Compound & Symmetry & System & Method & Result \\
\hline
TlSe-type InGaSe2 & I4/mcm, tetragonal & at 1 GPa & HISS+SOC & mean atomic volume 25.1 Å³/atom \\
LuInAl2O6 & P4/mmm, tetragonal & at the lattice parameters of LuBiAl2O6 & HSE & calculated minimum direct band gap 0.900 eV \\